Calculated properties

We ran r2SCAN molecular dynamics on a recoiling In atom in InP (F-43m) (bonded to 4 P, 144-atom cell at 0 K, kicked along [0.27 -0.77 1], 48° from pointing at a bonded neighbour, on a line that passes 1.0 Å from the In atom 4.0 Å ahead, one trajectory after a recoil of 15.7 eV) and found that its PKA kinetic energy at t = 7.4 fs is 15.18 eV, its PKA kinetic energy at t = 11.87 fs is 14.46 eV, its PKA kinetic energy at t = 16.47 fs is 13.59 eV, its PKA kinetic energy at t = 23.66 fs is 12.28 eV, its PKA kinetic energy at t = 33.8 fs is 10.76 eV and its PKA kinetic energy at t = 50.74 fs is 7.33 eV.